According to r²SCAN+U, the rubidium copper osmium oxide Rb2CuOsO6 (space group I4/mmm) has a shear modulus of 41.2 GPa and a Young's modulus of 104 GPa.
At the PBEsol level, PrAu3In2 (space group P-3m1) shows a shear modulus of 25 GPa and a Young's modulus of 69 GPa.
At the r²SCAN level, Tb2Au2In intermetallic (space group P4/mbm) shows a shear modulus of 34 GPa and a Young's modulus of 90 GPa.
According to r²SCAN, the neodymium manganese oxide Nd7Mn9O28 (space group Pm) has a shear modulus of 101 GPa and a Young's modulus of 257 GPa.